We ran ωB97M-V//ωB97X-D3(BJ) on e + SnH3(NH2) → NH2 + SnH3+ + 2e (dissociative ionization, gas phase) (remark: not checked against measurements) and found that its 0 K thermochemical threshold energy is 10.68 eV. When the gas-phase dissociative electron attachment e⁻ + TaMeCl2 → TaMeCl⁻ + Cl is calculated with PBE0-D3(BJ)//ωB97X-D3(BJ) (remark: not checked against measurements; a ground state's spin is unsure), the 0 K thermochemical threshold energy is 4.09 eV. We ran B2GP-PLYP-D3(BJ)//ωB97X-D3(BJ) on the dissociative (e,2e) reaction of gas-phase C2F5COF leading to neutral CF2CF2CFO and the F⁺ ion (parent molecule: pentafluoropropionyl fluoride) (remark: this method's mean absolute error is over its lab check's limit) and found that its 0 K thermochemical threshold energy is 22.56 eV. We ran PBE0-D3(BJ)//ωB97X-D3(BJ) on the gas-phase dissociative electron attachment e⁻ + MeNHNH2 → NH2NHCH2⁻ (as loosely held pieces) + H (parent molecule: methylhydrazine) (remark: not checked against measurements) and found that its 0 K thermochemical threshold energy is 2.65 eV. When the gas-phase dissociative ionization e⁻ + SnMe3(NH2) → SnMe3⁺ + NH2 + 2 e⁻ is calculated with PBE0-D3(BJ)//ωB97X-D3(BJ) (remark: not checked against measurements), the 0 K thermochemical threshold energy is 9.48 eV. When the gas-phase dissociative ionization e⁻ + VMe2 → VMe⁺ + CH3 + 2 e⁻ is calculated with CCSD(T)//ωB97X-D3(BJ) (remark: not checked against measurements; a structure keeps a stray imaginary mode), the 0 K thermochemical threshold energy is 9.28 eV. When the EI fragmentation Ru(C2H4)(CO)2 + e⁻ → [C2H4]⁺ + Ru(CO)2 + 2e⁻ (gas phase) is calculated with CCSD(T)//ωB97X-D3(BJ) (remark: not checked against measurements), the 0 K thermochemical threshold energy is 12.00 eV. When gas-phase negative ion formation via e⁻ + Si(O)HBr → Si(O)H + Br⁻ is calculated with ωB97M-V//ωB97X-D3(BJ) (remark: not checked against measurements), the 0 K thermochemical threshold energy is 0.46 eV. When the gas-phase dissociative ionization e⁻ + GaBr3 → GaBr2 + Br⁺ + 2 e⁻ is calculated with PBE0-D3(BJ)//ωB97X-D3(BJ) (remark: not checked against measurements), the 0 K thermochemical threshold energy is 15.19 eV. When the gas-phase ion-pair formation e⁻ + InH2(OEt) → InH(OEt)⁺ + H⁻ + e⁻ is calculated with PBE0-D3(BJ)//ωB97X-D3(BJ) (remark: not checked against measurements), the 0 K thermochemical threshold energy is 9.01 eV. When e + TaCl5(CO) → CO + TaCl5+ + 2e (dissociative ionization, gas phase) is calculated with ωB97M-V//ωB97X-D3(BJ) (remark: not checked against measurements), the 0 K thermochemical threshold energy is 10.66 eV. When the gas-phase dissociative electron attachment e⁻ + SiCpCl3 → SiCl3⁻ + Cp is calculated with r2SCAN-D4//ωB97X-D3(BJ) (remark: not checked against measurements), the 0 K thermochemical threshold energy is 0.20 eV.